Calculated properties

[r2SCAN meta-GGA] rhombohedral Hg1 Mg4 S5 (space group R3m), T = 300 K: median MFP of heat-carrying phonons = 20 nm, thermal-conductivity-weighted median phonon group velocity = 2.6 km/s, median heat-carrier lifetime = 7.6 ps
[r2SCAN meta-GGA] half-Heusler HoPtSb, T = 300 K: median MFP of heat-carrying phonons = 26 nm, thermal-conductivity-weighted median phonon group velocity = 1.8 km/s, median heat-carrier lifetime = 14 ps
[r2SCAN meta-GGA] orthorhombic Ag2 O2 Pd1 (space group Immm), T = 300 K: median MFP of heat-carrying phonons = 6.6 nm, thermal-conductivity-weighted median phonon group velocity = 3.1 km/s, median heat-carrier lifetime = 1.9 ps
[r2SCAN meta-GGA] tugtupite (Na4BeAlSi4O12Cl), T = 600 K: median MFP of heat-carrying phonons = 15 nm, thermal-conductivity-weighted median phonon group velocity = 3.4 km/s, median heat-carrier lifetime = 3.5 ps
[r2SCAN+U] rhombohedral B6 Bi1 Fe1 O18 Sr6 (space group R-3), T = 300 K: median MFP of heat-carrying phonons = 15 nm, thermal-conductivity-weighted median phonon group velocity = 2.6 km/s, median heat-carrier lifetime = 4.8 ps
[r2SCAN meta-GGA] margarosanite (Ca2PbSi3O9), T = 300 K: median MFP of heat-carrying phonons = 22 nm, thermal-conductivity-weighted median phonon group velocity = 2.3 km/s, median heat-carrier lifetime = 8.8 ps
[r2SCAN meta-GGA] monoclinic hafnium tetrafluoride (space group P2_1/c), T = 600 K: median MFP of heat-carrying phonons = 10 nm, thermal-conductivity-weighted median phonon group velocity = 2.8 km/s, median heat-carrier lifetime = 3.4 ps
[r2SCAN meta-GGA] tetragonal La1 O1 Sb1 Zn1 (space group P4/nmm), T = 600 K: median MFP of heat-carrying phonons = 6.1 nm, thermal-conductivity-weighted median phonon group velocity = 2.1 km/s, median heat-carrier lifetime = 3.3 ps
[r2SCAN meta-GGA] tetragonal Ag1 Cu1 Hg1 S4 Si1 (space group I-4), T = 300 K: median MFP of heat-carrying phonons = 17 nm, thermal-conductivity-weighted median phonon group velocity = 1.5 km/s, median heat-carrier lifetime = 11 ps
[r2SCAN meta-GGA] orthorhombic Al1 Mn1 Si1 (space group Pnma), T = 300 K: median MFP of heat-carrying phonons = 29 nm, thermal-conductivity-weighted median phonon group velocity = 4.5 km/s, median heat-carrier lifetime = 6.3 ps
[r2SCAN meta-GGA] rhombohedral In3 O6 Sn1 (space group R-3), T = 600 K: median MFP of heat-carrying phonons = 23 nm, thermal-conductivity-weighted median phonon group velocity = 2.7 km/s, median heat-carrier lifetime = 6.1 ps
[r2SCAN+U] trigonal Co1 Ge1 O6 Ru1 (space group P-31c), T = 600 K: median MFP of heat-carrying phonons = 14 nm, thermal-conductivity-weighted median phonon group velocity = 3.5 km/s, median heat-carrier lifetime = 4.2 ps
[r2SCAN meta-GGA] half-Heusler ScPdBi (space group F-43m), at 600 K: median MFP of heat-carrying phonons = 36 nm, thermal-conductivity-weighted median phonon group velocity = 2.0 km/s, median heat-carrier lifetime = 16 ps
[r2SCAN meta-GGA] tetragonal La8 O8 Se1 Te3 (space group P4/mmm), T = 600 K: median MFP of heat-carrying phonons = 6.0 nm, thermal-conductivity-weighted median phonon group velocity = 2.3 km/s, median heat-carrier lifetime = 3.1 ps
[r2SCAN meta-GGA] rhombohedral I6 O18 Ti1 Tl2 (space group R-3), T = 300 K: median MFP of heat-carrying phonons = 14 nm, thermal-conductivity-weighted median phonon group velocity = 1.5 km/s, median heat-carrier lifetime = 8.6 ps
[r2SCAN+rVV10] monoclinic zirconium trisulfide (space group P2_1/m), T = 300 K: median MFP of heat-carrying phonons = 67 nm, thermal-conductivity-weighted median phonon group velocity = 2.9 km/s, median heat-carrier lifetime = 20 ps
[r2SCAN meta-GGA] rhombohedral Ag1 O2 Yb1 (space group R-3m), T = 600 K: median MFP of heat-carrying phonons = 14 nm, thermal-conductivity-weighted median phonon group velocity = 2.5 km/s, median heat-carrier lifetime = 6.0 ps
[r2SCAN meta-GGA] LiNbO3-type lithium osmate, T = 300 K: median MFP of heat-carrying phonons = 60 nm, thermal-conductivity-weighted median phonon group velocity = 3.4 km/s, median heat-carrier lifetime = 18 ps
[r2SCAN+U] InCrF4 (space group C2/c), at 300 K: median MFP of heat-carrying phonons = 2.0 nm, thermal-conductivity-weighted median phonon group velocity = 2.4 km/s, median heat-carrier lifetime = 0.66 ps
[r2SCAN+rVV10] orthorhombic Ba1 Mn1 S2 (space group Cmcm), T = 300 K: median MFP of heat-carrying phonons = 8.2 nm, thermal-conductivity-weighted median phonon group velocity = 2.1 km/s, median heat-carrier lifetime = 4.1 ps
[r2SCAN meta-GGA] trigonal F6 Mg2 Sr1 (space group P-31m), T = 600 K: median MFP of heat-carrying phonons = 8.2 nm, thermal-conductivity-weighted median phonon group velocity = 3.1 km/s, median heat-carrier lifetime = 2.5 ps
[r2SCAN meta-GGA] hcp nickel (space group P6_3/mmc), T = 600 K: median MFP of heat-carrying phonons = 5.2 nm, thermal-conductivity-weighted median phonon group velocity = 2.7 km/s, median heat-carrier lifetime = 1.7 ps
[r2SCAN meta-GGA] cubic Cs1 N2 V1 (space group Fd-3m), T = 600 K: median MFP of heat-carrying phonons = 2.2 nm, thermal-conductivity-weighted median phonon group velocity = 5.0 km/s, median heat-carrier lifetime = 0.39 ps
[r2SCAN+U] monoclinic Mg1 O10 P2 V2 (space group P2_1/c), T = 600 K: median MFP of heat-carrying phonons = 13 nm, thermal-conductivity-weighted median phonon group velocity = 3.7 km/s, median heat-carrier lifetime = 3.2 ps
[r2SCAN meta-GGA] anosovite-type tantalum(V) nitride, T = 300 K: median MFP of heat-carrying phonons = 77 nm, thermal-conductivity-weighted median phonon group velocity = 3.0 km/s, median heat-carrier lifetime = 26 ps
[r2SCAN+rVV10] CuPt-ordered InGaAs2 (space group R3m), at 600 K: median MFP of heat-carrying phonons = 65 nm, thermal-conductivity-weighted median phonon group velocity = 2.3 km/s, median heat-carrier lifetime = 32 ps
[r2SCAN meta-GGA] K2Ta4O11 (space group R-3c), at 300 K: median MFP of heat-carrying phonons = 5.2 nm, thermal-conductivity-weighted median phonon group velocity = 2.4 km/s, median heat-carrier lifetime = 2.8 ps
[r2SCAN meta-GGA] cubic Al1 Ir1 Ru1 Ti1 (space group F-43m), T = 600 K: median MFP of heat-carrying phonons = 30 nm, thermal-conductivity-weighted median phonon group velocity = 3.1 km/s, median heat-carrier lifetime = 10 ps
[r2SCAN meta-GGA] trigonal Ga1 O6 Te1 Y1 (space group P-31c), T = 300 K: median MFP of heat-carrying phonons = 54 nm, thermal-conductivity-weighted median phonon group velocity = 3.4 km/s, median heat-carrier lifetime = 13 ps
[r2SCAN+rVV10] sphalerite-type cadmium telluride, T = 300 K: median MFP of heat-carrying phonons = 160 nm, thermal-conductivity-weighted median phonon group velocity = 1.7 km/s, median heat-carrier lifetime = 90 ps
[r2SCAN meta-GGA] monoclinic Eu1 F7 Sn1 (space group P2_1), T = 300 K: median MFP of heat-carrying phonons = 1.2 nm, thermal-conductivity-weighted median phonon group velocity = 1.8 km/s, median heat-carrier lifetime = 0.74 ps
[r2SCAN meta-GGA] tetragonal Mn3 O2 Sb2 Sr2 (space group I4/mmm), T = 600 K: median MFP of heat-carrying phonons = 7.0 nm, thermal-conductivity-weighted median phonon group velocity = 2.2 km/s, median heat-carrier lifetime = 3.7 ps